Relaxed structures from a DFT study of these cases:
- the Ru-H pair (Ru on Mo's site and interstitial H) in Mo (Im-3m); 108-site supercell
- Ru on Mo's site in Mo (Im-3m); 108-site supercell
- interstitial H in Mo (Im-3m); 108-site supercell

They can include metastable forms, forms that only their symmetry keeps from distorting, and reference structures, such as a clean host or a free molecule. Many lattices were held, and may come from another functional. Learned potentials proposed many of the starting structures, and made any amorphous part.

A supercell with Ru in place of Mo and interstitial H (1 H, 107 Mo and 1 Ru atoms), relaxed in r2SCAN:
109
Lattice="0 -9.4647 -9.4647 9.4647 -9.4647 0 -9.4647 -9.4647 0" pbc="T T T"
Mo -0.006 -25.261 -9.458
Mo 3.145 -25.237 -9.462
Mo -6.312 -18.926 -9.464
Mo 3.157 -18.926 -9.464
Mo 3.165 -15.772 -9.462
Mo 6.316 -15.797 -9.458
Mo 1.539 -23.648 -7.889
Ru -1.577 -23.365 -7.912
Mo -4.73 -20.502 -7.887
Mo -1.577 -20.495 -7.889
Mo 1.575 -20.502 -7.887
Mo 4.73 -20.512 -7.888
Mo 7.887 -17.452 -7.898
Mo -7.89 -17.357 -7.888
Mo -1.577 -17.354 -7.887
Mo 4.735 -17.357 -7.888
Mo -4.735 -17.347 -7.887
Mo 1.58 -17.347 -7.887
Mo -4.745 -14.2 -7.887
Mo -1.577 -14.207 -7.887
Mo 1.59 -14.2 -7.887
Mo 4.771 -14.184 -7.889
Mo -1.577 -11.067 -7.889
Mo 1.58 -11.047 -7.888
H 7.887 -15.61 -7.532
Mo 0.028 -22.067 -6.281
Mo -6.312 -18.925 -6.311
Mo -3.156 -18.925 -6.31
Mo 0.002 -18.925 -6.31
Mo 3.157 -18.925 -6.311
Mo -6.321 -15.772 -6.311
Mo -3.158 -15.775 -6.307
Mo 0.003 -15.775 -6.307
Mo 3.166 -15.772 -6.311
Mo 6.309 -15.8 -6.308
Mo -6.308 -12.62 -6.309
Mo -3.154 -12.629 -6.311
Mo -0.001 -12.629 -6.311
Mo 3.153 -12.62 -6.309
Mo 6.282 -12.603 -6.281
Mo -3.161 -9.487 -6.305
Mo 0.006 -9.487 -6.305
Mo 0 -6.335 -6.308
Mo 7.887 -14.18 -4.764
Mo -1.577 -20.5 -4.736
Mo 1.585 -20.491 -4.726
Mo -4.735 -17.344 -4.729
Mo -1.577 -17.347 -4.732
Mo 1.581 -17.344 -4.729
Mo 4.733 -17.347 -4.732
Mo -7.886 -14.188 -4.731
Mo -4.733 -14.194 -4.731
Mo -1.577 -14.2 -4.721
Mo 1.578 -14.194 -4.731
Mo 4.731 -14.188 -4.731
Mo -4.733 -11.04 -4.732
Mo -1.577 -11.048 -4.731
Mo 1.578 -11.04 -4.732
Mo 4.724 -11.026 -4.726
Mo -1.577 -7.897 -4.729
Mo 1.577 -7.883 -4.732
Mo -3.154 -18.925 -3.155
Mo -0.001 -18.925 -3.155
Mo 3.154 -15.774 -3.155
Mo 6.311 -15.773 -3.163
Mo -6.309 -12.621 -3.155
Mo -3.156 -12.62 -3.158
Mo 0.001 -12.62 -3.158
Mo 3.155 -12.621 -3.155
Mo 6.308 -12.619 -3.153
Mo -6.31 -9.467 -3.154
Mo -3.154 -9.462 -3.157
Mo 0 -9.462 -3.157
Mo 3.155 -9.467 -3.154
Mo -0.002 -6.308 -3.163
Mo 3.156 -6.31 -3.155
Mo 0.002 -3.154 -3.153
Mo -3.152 -15.772 -3.144
Mo -0.003 -15.772 -3.144
Mo -1.577 -17.354 -1.574
Mo 1.574 -17.346 -1.574
Mo -4.731 -14.19 -1.576
Mo 1.576 -14.19 -1.576
Mo 4.731 -14.194 -1.577
Mo -7.886 -11.04 -1.58
Mo -4.741 -11.027 -1.586
Mo -1.577 -11.037 -1.576
Mo 1.586 -11.027 -1.586
Mo 4.731 -11.04 -1.58
Mo 7.887 -11.047 -1.582
Mo -4.736 -7.879 -1.579
Mo -1.577 -7.883 -1.579
Mo 1.581 -7.879 -1.579
Mo 4.736 -7.881 -1.574
Mo -1.577 -4.735 -1.59
Mo 1.578 -4.729 -1.577
Mo -1.577 -14.186 -1.542
Mo -3.185 -12.597 -0.031
Mo 0.03 -12.597 -0.031
Mo 3.158 -12.619 -0.002
Mo -3.156 -9.459 -0.001
Mo 0.001 -9.459 -0.001
Mo 6.303 -9.49 -0.009
Mo -3.158 -6.31 -0.002
Mo 0.003 -6.31 -0.002
Mo -3.154 -3.164 0
Mo -0.001 -3.164 0
Mo 3.152 -3.154 -0.002
Mo 0.007 -0.025 -0.009

A supercell with Ru in place of Mo and interstitial H (1 H, 107 Mo and 1 Ru atoms), relaxed in r2SCAN:
109
Lattice="0 -9.4647 -9.4647 9.4647 -9.4647 0 -9.4647 -9.4647 0" pbc="T T T"
Mo -6.309 -18.929 -9.463
Mo -3.154 -18.932 -9.463
Mo -0.001 -18.932 -9.463
Mo 3.154 -18.929 -9.463
Mo -3.153 -15.775 -9.463
Mo -0.002 -15.775 -9.463
Mo 1.555 -23.653 -7.892
Ru -1.577 -23.64 -7.914
Mo -4.728 -20.509 -7.887
Mo -1.577 -20.54 -7.887
Mo 1.574 -20.509 -7.887
Mo 4.732 -20.506 -7.889
Mo -7.885 -17.35 -7.892
Mo -4.73 -17.351 -7.887
Mo -1.577 -17.363 -7.885
Mo 1.575 -17.351 -7.887
Mo 4.73 -17.35 -7.892
Mo 7.887 -17.346 -7.95
Mo -4.74 -14.195 -7.888
Mo -1.577 -14.199 -7.887
Mo 1.585 -14.195 -7.888
Mo 4.754 -14.189 -7.892
Mo -1.577 -11.038 -7.887
Mo 1.578 -11.041 -7.889
Mo 0.01 -22.072 -6.297
Mo -6.305 -18.927 -6.311
Mo -3.153 -18.93 -6.31
Mo -0.001 -18.93 -6.31
Mo 3.15 -18.927 -6.311
Mo 6.298 -18.939 -6.31
H 7.887 -16.532 -6.309
Mo -9.379 -15.751 -6.299
Mo -6.296 -15.772 -6.31
Mo -3.151 -15.774 -6.311
Mo -0.004 -15.774 -6.311
Mo 3.141 -15.772 -6.31
Mo 6.224 -15.751 -6.299
Mo -6.308 -12.618 -6.311
Mo -3.153 -12.62 -6.311
Mo -0.002 -12.62 -6.311
Mo 3.153 -12.618 -6.311
Mo 6.299 -12.607 -6.297
Mo 0.011 -9.474 -6.31
Mo 7.887 -14.187 -4.755
Mo -1.577 -20.512 -4.738
Mo 1.579 -20.503 -4.731
Mo -4.731 -17.351 -4.732
Mo -1.577 -17.352 -4.735
Mo 1.576 -17.351 -4.732
Mo 4.725 -17.354 -4.728
Mo -7.879 -14.188 -4.731
Mo -4.729 -14.195 -4.732
Mo -1.577 -14.199 -4.722
Mo 1.574 -14.195 -4.732
Mo 4.724 -14.188 -4.731
Mo -4.733 -11.041 -4.731
Mo -1.577 -11.048 -4.731
Mo 1.578 -11.041 -4.731
Mo 4.73 -11.038 -4.731
Mo -1.577 -7.917 -4.674
Mo 1.585 -7.889 -4.728
Mo -3.153 -18.931 -3.157
Mo -0.002 -18.931 -3.157
Mo -6.307 -15.773 -3.155
Mo -3.154 -15.775 -3.154
Mo -0.001 -15.775 -3.154
Mo 3.152 -15.773 -3.155
Mo 6.306 -15.773 -3.152
Mo -6.309 -12.62 -3.153
Mo -3.154 -12.621 -3.154
Mo -0.001 -12.621 -3.154
Mo 3.154 -12.62 -3.153
Mo 6.309 -12.621 -3.156
Mo -6.311 -9.465 -3.154
Mo 3.156 -9.465 -3.154
Mo 0.004 -6.308 -3.152
Mo 0.001 -3.156 -3.156
Mo -3.157 -9.471 -3.147
Mo 0.002 -9.471 -3.147
Mo -1.577 -17.35 -1.583
Mo 1.579 -17.354 -1.582
Mo -4.728 -14.196 -1.574
Mo -1.577 -14.198 -1.55
Mo 1.573 -14.196 -1.574
Mo 4.731 -14.196 -1.577
Mo -7.885 -11.043 -1.579
Mo -4.737 -11.042 -1.579
Mo -1.577 -11.049 -1.571
Mo 1.582 -11.042 -1.579
Mo 4.73 -11.043 -1.579
Mo 7.887 -11.044 -1.581
Mo -4.733 -7.888 -1.577
Mo -1.577 -7.89 -1.569
Mo 1.578 -7.888 -1.577
Mo 4.731 -7.89 -1.582
Mo -1.577 -4.735 -1.584
Mo 1.579 -4.732 -1.577
Mo 0.015 -15.785 -0.011
Mo -6.311 -12.617 -0.002
Mo -3.168 -12.609 -0.009
Mo 0.013 -12.609 -0.009
Mo 3.156 -12.617 -0.002
Mo -9.462 -9.472 -0.008
Mo 6.307 -9.472 -0.008
Mo -6.308 -6.309 0
Mo 3.153 -6.309 0
Mo 6.295 -6.32 -0.011
Mo -3.153 -3.157 0
Mo -0.002 -3.157 0

A supercell with Ru in place of Mo and interstitial H (1 H, 107 Mo and 1 Ru atoms), relaxed in r2SCAN:
109
Lattice="0 -9.4647 -9.4647 9.4647 -9.4647 0 -9.4647 -9.4647 0" pbc="T T T"
Mo -6.308 -18.93 -9.463
Mo -3.153 -18.93 -9.463
Mo 0.001 -18.93 -9.462
Mo 3.154 -18.93 -9.462
Mo -3.153 -15.774 -9.463
Mo 0 -15.773 -9.461
Mo 7.925 -17.313 -7.952
Ru -1.563 -23.667 -7.902
Mo 1.549 -23.662 -7.889
Mo -4.729 -20.509 -7.888
Mo -1.578 -20.541 -7.888
Mo 1.572 -20.512 -7.887
Mo 4.724 -20.516 -7.892
Mo -4.73 -17.353 -7.887
Mo -1.577 -17.363 -7.885
Mo 1.577 -17.353 -7.886
Mo -7.883 -17.348 -7.888
Mo 4.724 -17.348 -7.899
Mo -4.743 -14.199 -7.888
Mo -1.578 -14.198 -7.887
Mo 1.586 -14.196 -7.888
Mo 4.756 -14.187 -7.892
Mo -1.577 -11.034 -7.891
Mo 1.578 -11.04 -7.889
Mo 0.005 -22.071 -6.3
Mo -6.309 -18.929 -6.311
Mo -3.154 -18.929 -6.31
Mo -0.003 -18.93 -6.31
Mo 3.146 -18.931 -6.311
H 7.105 -17.351 -6.317
Mo -9.442 -15.771 -6.297
Mo -6.31 -15.776 -6.31
Mo -3.154 -15.776 -6.311
Mo -0.004 -15.774 -6.311
Mo 3.146 -15.774 -6.31
Mo 6.255 -15.716 -6.297
Mo -6.314 -12.623 -6.311
Mo -3.157 -12.631 -6.31
Mo -0.004 -12.624 -6.31
Mo 3.152 -12.618 -6.311
Mo 6.296 -12.603 -6.301
Mo -3.191 -9.526 -6.309
Mo 0.011 -9.474 -6.31
Mo 7.89 -14.194 -4.762
Mo -1.578 -20.51 -4.737
Mo 1.578 -20.506 -4.731
Mo -4.73 -17.352 -4.733
Mo -1.577 -17.353 -4.735
Mo 1.578 -17.353 -4.733
Mo 4.72 -17.354 -4.719
Mo -7.89 -14.198 -4.735
Mo -4.733 -14.2 -4.733
Mo -1.578 -14.198 -4.722
Mo 1.576 -14.197 -4.732
Mo 4.727 -14.188 -4.731
Mo -4.74 -11.051 -4.729
Mo -1.576 -11.046 -4.728
Mo 1.579 -11.041 -4.731
Mo 4.73 -11.038 -4.731
Mo -1.54 -7.882 -4.672
Mo 1.589 -7.89 -4.729
Mo -3.153 -18.929 -3.156
Mo -0.001 -18.93 -3.157
Mo -3.154 -15.775 -3.154
Mo 0.001 -15.774 -3.156
Mo 3.155 -15.773 -3.155
Mo 6.308 -15.771 -3.152
Mo -6.312 -12.623 -3.153
Mo -3.154 -12.622 -3.154
Mo 0 -12.62 -3.153
Mo 3.153 -12.62 -3.153
Mo 6.31 -12.618 -3.156
Mo -6.311 -9.467 -3.155
Mo -3.155 -9.468 -3.151
Mo 3.156 -9.465 -3.154
Mo 3.157 -6.309 -3.154
Mo 0 -3.155 -3.155
Mo 0.006 -9.468 -3.146
Mo 0.008 -6.305 -3.145
Mo 1.583 -17.355 -1.583
Mo -1.574 -17.347 -1.584
Mo -4.728 -14.197 -1.574
Mo 1.576 -14.195 -1.575
Mo 4.732 -14.197 -1.577
Mo -7.884 -11.043 -1.58
Mo -4.733 -11.041 -1.579
Mo -1.576 -11.047 -1.572
Mo 1.583 -11.042 -1.579
Mo 4.733 -11.042 -1.579
Mo 7.888 -11.041 -1.58
Mo -4.729 -7.889 -1.575
Mo -1.574 -7.888 -1.568
Mo 1.581 -7.888 -1.575
Mo 4.733 -7.89 -1.583
Mo -1.577 -4.732 -1.586
Mo 1.581 -4.73 -1.577
Mo -1.576 -14.197 -1.549
Mo 0.019 -15.779 -0.02
Mo -3.166 -12.608 -0.008
Mo 0.009 -12.609 -0.01
Mo 3.151 -12.621 -0.001
Mo -9.458 -9.466 -0.009
Mo 6.309 -9.466 -0.003
Mo -6.309 -6.31 0
Mo 3.154 -6.308 0.001
Mo 6.295 -6.314 -0.011
Mo -3.155 -3.157 0.001
Mo -0.001 -3.156 0
Mo 3.153 -3.154 -0.002

A supercell with Ru in place of Mo and interstitial H (1 H, 107 Mo and 1 Ru atoms), relaxed in r2SCAN:
109
Lattice="0 -9.4647 -9.4647 9.4647 -9.4647 0 -9.4647 -9.4647 0" pbc="T T T"
Mo -6.309 -18.929 -9.462
Mo -3.154 -18.932 -9.462
Mo -0.003 -18.931 -9.463
Mo -3.153 -15.776 -9.463
Mo 0 -15.776 -9.463
Ru -1.573 -23.655 -7.887
Mo 1.549 -23.659 -7.887
Mo -4.725 -20.511 -7.887
Mo -1.577 -20.541 -7.887
Mo 1.572 -20.51 -7.887
Mo 4.721 -20.517 -7.887
H 7.148 -18.892 -7.887
Mo -4.73 -17.353 -7.887
Mo -1.578 -17.367 -7.887
Mo 1.577 -17.354 -7.887
Mo -7.885 -17.346 -7.887
Mo 4.725 -17.336 -7.887
Mo 7.92 -17.232 -7.887
Mo -4.74 -14.201 -7.887
Mo -1.575 -14.208 -7.887
Mo 1.59 -14.199 -7.887
Mo 4.767 -14.193 -7.887
Mo -1.546 -11.096 -7.887
Mo 1.585 -11.042 -7.887
Mo 0.01 -22.074 -6.3
Mo -6.309 -18.929 -6.312
Mo -3.154 -18.932 -6.312
Mo -0.003 -18.931 -6.311
Mo 3.148 -18.93 -6.311
Mo -9.443 -15.772 -6.292
Mo -6.308 -15.774 -6.31
Mo -3.153 -15.776 -6.311
Mo 0 -15.776 -6.311
Mo 3.155 -15.774 -6.309
Mo 6.296 -15.778 -6.294
Mo -6.311 -12.62 -6.309
Mo -3.155 -12.625 -6.307
Mo 0.006 -12.63 -6.307
Mo 3.157 -12.62 -6.31
Mo 6.302 -12.611 -6.301
Mo -3.188 -9.465 -6.254
Mo 0.011 -9.463 -6.299
Mo 7.888 -14.195 -4.764
Mo -1.579 -20.511 -4.738
Mo 1.578 -20.504 -4.729
Mo -4.733 -17.352 -4.734
Mo -1.579 -17.353 -4.733
Mo 1.576 -17.352 -4.732
Mo 4.723 -17.351 -4.722
Mo -7.888 -14.195 -4.734
Mo -4.732 -14.198 -4.732
Mo -1.577 -14.199 -4.722
Mo 1.58 -14.198 -4.731
Mo 4.735 -14.195 -4.735
Mo -4.74 -11.046 -4.724
Mo -1.577 -11.045 -4.728
Mo 1.577 -11.043 -4.733
Mo 4.729 -11.04 -4.732
Mo -1.576 -7.879 -4.734
Mo 1.581 -7.889 -4.73
Mo -3.156 -18.93 -3.163
Mo -0.004 -18.93 -3.158
Mo -3.155 -15.775 -3.156
Mo 0 -15.774 -3.156
Mo 3.153 -15.772 -3.154
Mo -6.312 -12.623 -3.154
Mo -3.155 -12.62 -3.152
Mo 0 -12.62 -3.153
Mo 3.153 -12.623 -3.156
Mo 6.31 -12.62 -3.157
Mo -6.313 -9.465 -3.153
Mo -0.004 -9.465 -3.151
Mo 3.152 -9.465 -3.157
Mo -3.155 -6.31 -3.154
Mo 0 -6.309 -3.154
Mo 3.153 -6.308 -3.156
Mo 0 -3.156 -3.156
Mo -3.156 -9.465 -3.146
Mo 1.581 -17.353 -1.58
Mo -1.576 -17.343 -1.576
Mo -4.729 -14.195 -1.575
Mo 1.577 -14.195 -1.576
Mo 4.733 -14.198 -1.578
Mo -7.887 -11.043 -1.577
Mo -4.736 -11.04 -1.578
Mo -1.579 -11.046 -1.572
Mo 1.578 -11.039 -1.58
Mo 4.725 -11.046 -1.586
Mo 7.888 -11.045 -1.582
Mo -4.733 -7.888 -1.576
Mo -1.579 -7.888 -1.577
Mo 1.576 -7.888 -1.578
Mo 4.723 -7.886 -1.588
Mo -1.577 -4.734 -1.588
Mo 1.58 -4.733 -1.579
Mo -1.577 -14.195 -1.546
Mo 6.277 -9.465 -0.056
Mo 0.022 -15.772 -0.018
Mo -3.163 -12.611 -0.009
Mo 0.01 -12.61 -0.009
Mo 3.154 -12.62 -0.001
Mo -9.454 -9.463 -0.011
Mo 3.148 -9.465 0.001
Mo -6.308 -6.309 0
Mo 3.155 -6.31 -0.001
Mo 6.296 -6.313 -0.015
Mo -3.155 -3.16 -0.003
Mo 0.006 -3.165 -0.003
Mo 3.157 -3.155 0.001
